Simulation summary

## bulk LiF (Fm-3m), etch reaction LiF(s) + CH4(g) → Li(CH3)(g) + HF(g)
HSE06-D3(BJ)//r2SCAN+rVV10 results
remark: only r2SCAN+rVV10 has a lab check's verdict
ΔE_rxn per atom removed (overall reaction): 5.69 eV

## alpha-AlF₃ (011̄2), 5-fold coordinated site, reaction Al* + 3 F* + 2 Ga(NMe2)3(g) → Al vacancy + AlF(NMe2)2(g) + 2 GaF(NMe2)2(g) at a top Al atom (originally bonded to 5 F), A = 1.92 nm² per surface cell
ωB97M-V//r2SCAN+rVV10 results
remark: r2SCAN+rVV10 missed its lab check on which materials etch
ΔE_rxn per atom removed (overall reaction): 6.02 eV

## MgF₂ (110) surface, reaction Mg* + 2 F* + HCl(g) → Mg vacancy + MgFCl(g) + HF(g) at a top Mg atom (originally bonded to 5 F), A = 1.58 nm² per surface cell
HSE06-D3(BJ)//r2SCAN+rVV10 results
remark: r2SCAN+rVV10 missed its lab check on which materials etch
ΔE_rxn per atom removed (overall reaction): 5.69 eV

## amorphous AlOF, reaction Al* + 3 F* + 2 CO(g) → Al vacancy + AlF3(CO)2(g) at a top Al atom (originally bonded to 4 F and 2 O), reconstructed surface, 1.39 nm² cell
RPBE//r2SCAN+rVV10 results
remark: not checked against measurements; one site of one small amorphous model
ΔE_rxn per atom removed (overall reaction): 2.33 eV

## amorphous Al2O3 with 7.2 F per nm², reaction Al* + 3 F* + C2H6(g) → Al vacancy + AlF2(C2H5)(g) + HF(g) at a top Al atom (originally bonded to 2 O and 2 F), 1.11 nm² cell
rev-vdW-DF2//r2SCAN+rVV10 results
remark: r2SCAN+rVV10 missed its lab check on which materials etch; one patch of a glass that a learned potential made; the surface is metastable, as it has a lower form
ΔE_rxn per atom removed (overall reaction): 4.52 eV

## solid MgCl₂ (R-3m), etch reaction MgCl2(s) + NMe3(g) → MgCl2(NMe3)(g)
r2SCAN+rVV10 results
ΔE_rxn per atom removed (overall reaction): 1.29 eV

## β-ZrF4(100) with one added ZrF4 unit, reaction Zr* + 4 F* + 2 HNMe2(g) → ZrF2(NMe2)2(g) + 2 HF(g) at the added Zr atom (originally bonded to 6 F), 1.54 nm² cell
r2SCAN+rVV10 results
remark: this method missed its lab check on which materials etch
ΔE_rxn per atom removed (overall reaction): 4.35 eV

## β-ZrF4(100), reaction Zr* + 4 F* + 2 SiH4(g) → Zr vacancy + ZrH2F2(g) + 2 SiH3F(g) at a top Zr atom (originally bonded to 6 F), 1.54 nm² cell
ωB97M-V//r2SCAN+rVV10 results
remark: r2SCAN+rVV10 missed its lab check on which materials etch
ΔE_rxn per atom removed (overall reaction): 5.65 eV